Within DFT (r2SCAN), nitrogen substituting for oxygen near the interface of amorphous SiO2 on amorphous InGaZnO4 (1.3 Å from interface 1 in a-InGaZnO4, coordinated by 1 Ga and 2 In) (remark: one site in one model; a metastable level in HSE06; the glass itself may hold the carrier; includes a wider rearrangement of the stack; an unsure charge correction; the same calculation in HSE06 missed its lab check) is found to have a transition level above valence band of amorphous InGaZnO4 (+4/0) of 0.95 eV.